DFT results

Sc2CSb (P63/mmc) was studied in DFT (PBEsol), where its electrical resistivity of a square nanowire 8 nm wide at 300 K equals 30.3 uOhm cm.
Within DFT (PBEsol), PtNa₂ (P6/mmm) is found to have an electrical resistivity of a square nanowire 8 nm wide at 300 K of 8.7 uOhm cm.